DFT results

Compound & System & Functional & Remark & Result \\
\hline
HF* → F* + H* on Si-terminated tetragonal MoSi$_{2}$(112) with 16.9 F/nm² precoverage & supercell area of 1.24 nm² & harmonic transition-state theory on r2SCAN+rVV10//rev-vdW-DF2 & the same calculation in rev-vdW-DF2 missed its lab check on clean surfaces' barriers; the layer has a lower arrangement that the search missed; the barrier may be too high, as the path starts above the reactants' lowest state; the surface itself rearranges; the layer rearranges into a higher form than its reference, and a lower one may exist; may include a further rebuilding of the surface & log10 of the reactive uptake coefficient at 300 °C, excluding site blocking by the layer -7.6 \\
complex of added H and an O dangling bond (two Hf nearest neighbors) in the vicinity of the a-HfO$_{2}$/single-layer MoS$_{2}$ interface & 1.4 Å from interface 2 on the amorphous HfO$_{2}$ side & r2SCAN+rVV10 & one site in one model; a lower structure may be missing; not checked against measurements & binding energy (positive if bound) relative to interstitial H 5.4 Å into the amorphous HfO2 (Fermi level at the VBM of monolayer MoS2) 0.73 eV; binding energy (positive if bound) relative to interstitial H 5.4 Å into the amorphous HfO2 (Fermi level at mid-gap of monolayer MoS2) 0.80 eV; binding energy (positive if bound) relative to interstitial H 5.4 Å into the amorphous HfO2 (Fermi level at the CBM of monolayer MoS2) 0.80 eV \\